| compound | space group | case | functional | remark | Si-29 contact hyperfine constant [MHz] | ²⁹Si anisotropic hyperfine parameter b (with A∥ = a + 2b) [MHz] |
|---|---|---|---|---|---|---|
| silicon (Si) | - | In<sub>Si</sub>-Au<sub>Si</sub> pair, charge +1, spin 1/2, about Cs symmetry, nucleus: Si with 3 Si at 2.34 to 2.35 Å and 1 Au at 2.40 Å, with the most spin | DFT-HSE06 | the isotropic part lacks core polarization | -54.6 | -27.9 |
| 4H-silicon carbide | P6<sub>3</sub>mc | vanadium dopant on a silicon site next to a silicon antisite on the carbon site, 4H polytype, charge -1, spin 1, on the quasi-cubic site of C and the quasi-cubic site of Si, about C3v symmetry, nucleus: Si with 4 C at 1.84 to 1.89 Å, 3.18 Å from the atom with the most spin, mean of 6 alike | DD-PBE0 on HSE06 geometries | the isotropic part lacks core polarization | -7.94 | -0.62 |